First-principles data

bare TiN(100) versus amorphous Si3N4 with 4.3 NH2 and 4.3 NH per nm², initial uptake of (2,4-dimethylpentadienyl)(ethylcyclopentadienyl)ruthenium after the inhibitor aniline (100 Pa; a layer with a one-molecule gap in each cell wherever it stays), precursor at 10 Pa; transition-state theory on rev-vdW-DF2//r2SCAN+rVV10 (no better than guessing on published processes) (remark: this method missed its lab check on sticking probabilities; first steps on ideal surfaces, not a film's selectivity; one patch of a glass that a learned potential made; the slab has a lower form; this approach missed its lab check on selectivity; uptake on Si3N4 may be too low; uptake on TiN(100) is rough); log10(rate on TiN(100) / rate on Si3N4) at 250 °C: -27.8; log10(rate on TiN(100) / rate on Si3N4) at 350 °C: -24.3